Calculated properties

- amorphous Si28Ge5Se67: r²SCAN (remark: a learned potential made the glass) static relative permittivity 6.28